Calculated properties

Calculations on ordered TiW0.5Mo0.5Al6 (space group I4/mmm) with LAK (remark: doubtful: it includes the strain energy of another functional's geometry) yield a formation energy of -0.37 eV per atom.
With rev-vdW-DF2, we obtain for WMoTe4 (space group P-3m1) a formation energy of -0.15 eV per atom.
With PBEsol, we obtain for KLaSn2O6 (space group P4/mmm) a formation energy of -2.24 eV per atom.
Calculations on ordered W0.5Mo0.5Si2 (space group C2/m) with LDA yield a formation energy of -0.50 eV per atom.
Calculations on ordered MgS0.5Se0.5 (space group R-3m) with PET-OMAD-S (machine-learned potential) yield a formation energy of -1.37 eV per atom.
With MACE-MPA-0 (machine-learned potential), we obtain for yttrium scandate (space group P63/mmc) a formation energy of -3.68 eV per atom.
Calculations on Hf2ZrMoN4 (space group P3m1) with PET-OMat-S (machine-learned potential) yield a formation energy of -1.16 eV per atom.
With PBE, we obtain for Y2BiP3 (space group P-6m2) (remark: doubtful: it includes the strain energy of another functional's geometry) a formation energy of -0.84 eV per atom.
Calculations on Sb3B5N8 (space group P3m1) with r²SCAN+D3(BJ)+SOC (remark: doubtful: it includes the strain energy of another functional's geometry) yield a formation energy of 0.12 eV per atom.
With SevenNet-0 (machine-learned potential), we obtain for SnMoSe4 (space group P2/m) (remark: doubtful: it includes the strain energy of another functional's geometry) a formation energy of -0.43 eV per atom.
Calculations on CdMnTe2 (space group R3m) with PBE (remark: not the ground state) yield a formation energy of -0.27 eV per atom.
With r2SCAN, we obtain for BaFe2HfO6 (space group P4/mmm) a formation energy of -2.20 eV per atom.